Formula  Symmetry  System  Functional  Cleavage energy E_cl [J m-2]
ZnSnS₂  P6₃mc  isolated sheet, 2 ML  r²SCAN+rVV10  1.0
MoTaS₂Se₂  P2/m  isolated sheet, 1 layer thick  r²SCAN+D3(BJ)  0.5